| Crystal | Symmetry | Case | Method | Remark | Result |
|---|---|---|---|---|---|
| Na$_3$Ir(NO$_2$)$_6$ (sodium hexanitritoiridate(III)) | R$\bar{3}$m, #166 | free holes | r2SCAN+SOC | - | Seebeck coefficient at 300 K and a carrier concentration of 1e+18 cm⁻³ 716 μV/K; Seebeck coefficient at 300 K and a carrier concentration of 1e+19 cm⁻³ 519 μV/K; Seebeck coefficient at 300 K and a carrier concentration of 1e+20 cm⁻³ 325 μV/K; Seebeck coefficient at 300 K and a carrier concentration of 1e+21 cm⁻³ 145 μV/K |
| La$_3$WO$_6$(BO$_3$) | P6$_3$, #173 | - | r2SCAN meta-GGA | - | formation energy -3.3 eV/atom |
| Ba$_4$ZrN$_4$ | P$\bar{1}$, #2 | - | r2SCAN meta-GGA | - | rms vibrational amplitude of Ba in the a direction at 298 K 0.110 Å; u$_{rms}$(Ba) along b at 298 K 0.117 Å; u$_{rms}$ of Ba along c at 298 K 0.112 Å; rms vibrational amplitude of Zr in the a direction at 298 K 0.085 Å; u$_{rms}$(Zr) along b at 298 K 0.088 Å; u$_{rms}$ of Zr along c at 298 K 0.085 Å |
| orthorhombic Dy$_2$TiO$_5$ | - | - | r2SCAN meta-GGA | - | position of the strongest infrared absorption band 340 1/cm; IR intensity of the most intense mode 1487 km/mol; ΣI_IR 7937 km/mol; largest ω$_{LO}$ among the polar modes 885 1/cm |
| ZnCr2F12 | P-1 | - | HSE06 hybrid DFT | - | ε$_{inf}$ 2.77; index of refraction 1.66; optical anisotropy Δn 0.031; normal-incidence reflectivity from ε$_∞$ 0.062; high-frequency polarizability α$_∞$ 15.6 Å³ per formula unit |
| YWB$_4$ | Pbam, #55 | - | r2SCAN meta-GGA | - | single-axis rms displacement u$_{rms}$ (Y, 298 K) 0.052 Å; single-axis rms displacement u$_{rms}$ (W, 298 K) 0.041 Å; single-axis rms displacement u$_{rms}$ (B, 298 K) 0.060 Å |
| KBiP2S6 | P21 | - | r2SCAN meta-GGA | signs depend on the cell's orientation | piezoelectric polarisation per unit strain, e$_{14}$ 0.05 C/m²; piezoelectric polarisation per unit strain, e$_{16}$ -0.43 C/m²; piezoelectric polarisation per unit strain, e$_{21}$ -0.67 C/m²; piezoelectric polarisation per unit strain, e$_{22}$ -1.08 C/m²; piezoelectric polarisation per unit strain, e$_{23}$ -0.25 C/m²; piezoelectric polarisation per unit strain, e$_{25}$ -0.01 C/m² |
| SrB$_2$S$_4$ | P2$_1$/c, #14 | n-type carriers | r2SCAN+SOC | - | maximum PF/τ at 300 K 8.0 ×10¹⁰ W/(m K² s); maximum PF/τ at 600 K 13 ×10¹⁰ W/(m K² s); maximum PF/τ at 900 K 14 ×10¹⁰ W/(m K² s) |
| pyrite-type zinc disulfide | - | at 300 K | r2SCAN meta-GGA | - | size of cubic forces relative to harmonic forces in per cent for classical thermal motion 18; percentage contribution of four-phonon processes to the scattering of heat-carrying phonons 12; coherence contribution to lattice thermal conductivity in percent 9 |
| MnV5O12 | C2 | - | r2SCAN+U and HSE06 | signs depend on the cell's orientation | piezoelectric strain tensor component d$_{14}$ -0.4 pC/N; piezoelectric strain tensor component d$_{16}$ -3.9 pC/N; piezoelectric strain tensor component d$_{21}$ -0.5 pC/N; piezoelectric strain tensor component d$_{22}$ -3.7 pC/N; piezoelectric strain tensor component d$_{23}$ 1.2 pC/N; piezoelectric strain tensor component d$_{25}$ 1.9 pC/N |
| LaNi$_2$P$_2$ | I4/mmm, #139 | - | r2SCAN meta-GGA | - | average frequency weighted by the La partial VDOS 110 1/cm; average frequency weighted by the Ni partial VDOS 160 1/cm; average frequency weighted by the P partial VDOS 268 1/cm |
| C5H6LiN3O3 | P21/c | - | r2SCAN+rVV10 | - | mean force-constant self-term for Li 68 N/m; mean force-constant self-term for C 811 N/m; mean force-constant self-term for O 461 N/m; mean force-constant self-term for N 692 N/m; mean force-constant self-term for H 250 N/m |
| stannite copper cobalt tin selenide | - | - | r2SCAN meta-GGA | - | vibrational free energy at 50 K 26 meV per atom; vibrational free energy at 100 K 21 meV per atom; vibrational free energy at 200 K -1 meV per atom; vibrational free energy at 298 K -35 meV per atom; vibrational free energy at 600 K -181 meV per atom; vibrational free energy at 1000 K -435 meV per atom |
| Sr3CaMn2O5S2 | I-4m2 | - | r2SCAN meta-GGA | - | average frequency weighted by the Sr partial VDOS 133 1/cm; average frequency weighted by the Ca partial VDOS 196 1/cm; average frequency weighted by the Mn partial VDOS 283 1/cm; average frequency weighted by the O partial VDOS 382 1/cm; average frequency weighted by the S partial VDOS 198 1/cm |
| RbLi2(NH2)3 | Cmcm | - | r2SCAN+rVV10 | - | calculated smallest direct band-gap energy E$_g$,dir 2.60 eV |
| CdInAsS | R3m, #160 | n-type carriers | r2SCAN+SOC | The undoped crystal's own electrons and holes change the coefficient by 10 μV/K or more up to 10¹⁸ per cm³ at 900 K, and the second set's often at heavier doping and lower temperature too. Those values hang on the gap, and on giving electrons and holes the same relaxation time. r2SCAN usually makes a gap too narrow. HSE06 gives these bands a gap of 0.80 eV | Seebeck coefficient at 600 K and a carrier concentration of 1e+18 cm⁻³ -253 μV/K; Seebeck coefficient at 600 K and a carrier concentration of 1e+19 cm⁻³ -104 μV/K |